rutile NbO2 (P42/mnm)
functional: MACE-MPA-0 (machine-learned potential)
modulus of rigidity (Hill average): 72.56 GPa
Young's modulus (Voigt–Reuss–Hill average): 197.0 GPa
second-order elastic constant C11: 298.5 GPa
second-order elastic constant C12: 209.3 GPa
second-order elastic constant C13: 190.9 GPa
second-order elastic constant C33: 292.6 GPa
expt.: NbO2 (tetragonal, I41/a): shear modulus 97.7 GPa (298 K, Hill average from single-crystal constants, ultrasonic pulse)

Pb₃HfTi₂O₉ (P4mm)
functional: SevenNet-l3i5 (machine-learned potential)
remark: doubtful: it relaxed to a cell whose proportions differ from the given one's by over 8%
modulus of rigidity (Hill average): 25.60 GPa
Young's modulus (Voigt–Reuss–Hill average): 66.75 GPa
second-order elastic constant C11: 194.0 GPa
second-order elastic constant C12: 85.79 GPa
second-order elastic constant C13: 60.58 GPa
second-order elastic constant C33: 33.98 GPa